Calculated properties

At the r²SCAN+U level, Cs3CuO3 (P21/c) shows a formation energy of -1.1 eV atom⁻¹.
According to r²SCAN, InBO2 (P41) has a formation energy of -1.9 eV atom⁻¹.
At the r²SCAN level, Ni4SiB (Pm) shows a formation energy of -0.4 eV atom⁻¹.
At the r²SCAN+U level, Nb6V3O11 (Cm) shows a formation energy of -2.4 eV atom⁻¹.
According to r²SCAN, Ca2Dy2Ti2TaNbO8N4 (P1) has a formation energy of -2.8 eV atom⁻¹.
At the r²SCAN level, BaTi2SnO6 (R3m) shows a formation energy of -2.9 eV atom⁻¹.
According to r²SCAN+U, CuTaO3 (C2/m) has a formation energy of -2.4 eV atom⁻¹.
According to r²SCAN, ordered Ba0.5Ca0.5FeN (P-4m2) has a formation energy of -0.6 eV atom⁻¹.